We ran r²SCAN on Mo diffusion along the Σ7 (21-30)[0001] symmetric tilt grain boundary in hcp Ru (remark: this method missed its lab check) and found that its solute segregation energy from the preferred site in bulk ruthenium (negative for binding) is -0.41 eV.